First-principles data

Within r2SCAN+U, tetragonal Zn₂MnO₄ [P4₃22] is found to have a calculated direct gap E_g^dir of 2.02 eV.
Rb2YInCl6 [P21/c] was studied in HSE, where its calculated direct gap E_g^dir equals 4.32 eV and its calculated band gap including spin-orbit coupling equals 4.28 eV.
Within HSE, U2TiS5 [Pnma] is found to have a calculated direct gap E_g^dir of 0.21 eV.
Within HSE, FeUSe3 [Cmcm] is found to have a calculated direct gap E_g^dir of 1.34 eV.
Within HSE, trigonal AmTiSbO₆ [P312] is found to have a calculated direct gap E_g^dir of 3.17 eV.
orthorhombic FrAuNpSe₃ [Cmcm] was studied in HSE, where its calculated direct gap E_g^dir equals 1.61 eV.
Within HSE, MnTiO3 [C2/m] is found to have a calculated direct gap E_g^dir of 3.76 eV.
Within HSE, Mg2AuInS4 [I-42m] is found to have a calculated direct gap E_g^dir of 2.16 eV, a calculated band gap including spin-orbit coupling of 2.05 eV and a calculated lowest direct bandgap including spin-orbit interaction of 2.05 eV.